Computed values

* 4H-silicon carbide in P63mc, Sc-on-Si substitution next to interstitial F, 4H polytype, charge -1, spin 1/2, on the quasi-cubic site of Si, about C1 symmetry, nucleus: C with 4 Si at 1.87 to 1.90 Å, 2.69 Å from the atom with the most spin: r2SCAN on HSE06 geometries (remark: this charge is never the stable one; in a test radical the isotropic part was over 25% off the all-electron value) isotropic ¹³C hyperfine coupling a 36.4 MHz, axial ¹³C hyperfine coupling b (A∥ = a + 2b) 9.25 MHz
* C in Fd-3m, O on C's site next to Sn on C's site, charge +1, spin 1/2, about Cs symmetry, nucleus: C with 3 C at 1.49 to 1.51 Å, with the most spin: DD-PBE0 on HSE06 geometries isotropic ¹³C hyperfine coupling a 116 MHz, axial ¹³C hyperfine coupling b (A∥ = a + 2b) 71.7 MHz, net spin on the atom (in its Voronoi cell) 0.615 electrons
* diamond-cubic germanium in Fd-3m, substitutional C atom next to a Ge vacancy, at the measured lattice, charge -1, spin 1/2, about Cs symmetry, nucleus: C with 3 Ge at 1.99 to 2.00 Å, part of the defect and with the most spin: DD-PBE0 on HSE06 geometries (remark: sensitive to the k-mesh) isotropic ¹³C hyperfine coupling a 59.1 MHz, axial ¹³C hyperfine coupling b (A∥ = a + 2b) 40.0 MHz, net spin on the atom (in its Voronoi cell) 0.454 electrons
* monoclinic hafnia in P21/c, C-on-O substitution next to a Nb-on-Hf substitution, charge 0, spin 1/2, on the O site with 4 Hf at a mean 2.20 Å, about C1 symmetry, nucleus: C with 1 Nb at 2.00 Å and 3 Hf at 2.26 to 2.37 Å, part of the defect and with the most spin: DD-PBE0 on HSE06 geometries (remark: this charge is never the stable one) isotropic ¹³C hyperfine coupling a 30.4 MHz, axial ¹³C hyperfine coupling b (A∥ = a + 2b) 56.7 MHz, net spin on the atom (in its Voronoi cell) 0.690 electrons
* ordered Hf0.5Zr0.5O2 in Pc, C-on-O substitution next to a Si-on-Hf substitution, polar orthorhombic phase, Hf and Zr in alternate (001) planes, charge -1, spin 1/2, on the O site with 2 Hf and 2 Zr at a mean 2.19 Å, about C1 symmetry, nucleus: C with 1 Si at 1.87 Å, 2 Zr at 2.33 to 2.44 Å and 1 Hf at 2.35 Å, part of the defect and with the most spin: r2SCAN on HSE06 geometries (remark: this charge is never the stable one; in a test radical the isotropic part was over 25% off the all-electron value) isotropic ¹³C hyperfine coupling a 114 MHz, axial ¹³C hyperfine coupling b (A∥ = a + 2b) 61.5 MHz
* alpha-aluminum oxide, C-on-O substitution next to interstitial Cu, charge +1, spin 1, about C1 symmetry, nucleus: C with 1 Cu at 1.89 Å and 4 Al at 1.97 to 2.11 Å, part of the defect and with the most spin: DFT-HSE06 isotropic ¹³C hyperfine coupling a 26.8 MHz, axial ¹³C hyperfine coupling b (A∥ = a + 2b) 25.7 MHz, net spin on the atom (in its Voronoi cell) 0.920 electrons, net s spin on the atom (in its PAW sphere) 0.025 electrons, net p spin on the atom (in its PAW sphere) 0.493 electrons
* sinoite (disilicon dinitride oxide), C-on-N substitution next to a C-on-N substitution, charge 0, spin 1, about C1 symmetry, nucleus: C with 3 Si at 1.81 to 1.82 Å, part of the defect and with the most spin: PBEsol on HSE06 geometries isotropic ¹³C hyperfine coupling a 34.4 MHz, axial ¹³C hyperfine coupling b (A∥ = a + 2b) 30.3 MHz, net spin on the atom (in its Voronoi cell) 0.784 electrons
* beta-Ga2O3 in C2/m, C on O's site next to Ti on Ga's site, charge 0, spin 1/2, on the Ga site with 6 O at a mean 2.00 Å and the O site with 3 Ga at a mean 1.87 Å, about Cs symmetry, nucleus: C with 2 Ga at 1.89 Å and 1 Ti at 1.91 Å, part of the defect and with the most spin: PBEsol on HSE06 geometries (remark: this charge is never the stable one) isotropic ¹³C hyperfine coupling a 48.9 MHz, axial ¹³C hyperfine coupling b (A∥ = a + 2b) 52.6 MHz, net spin on the atom (in its Voronoi cell) 0.622 electrons
* wurtzite AlN in P63mc, C on N's site next to Y on Al's site, charge 0, spin 1/2, about C3v symmetry, nucleus: C with 3 Al at 1.94 Å and 1 Y at 2.22 Å, part of the defect and with the most spin: r2SCAN on HSE06 geometries (remark: in a test radical the isotropic part was over 25% off the all-electron value) isotropic ¹³C hyperfine coupling a 95.0 MHz, axial ¹³C hyperfine coupling b (A∥ = a + 2b) 63.7 MHz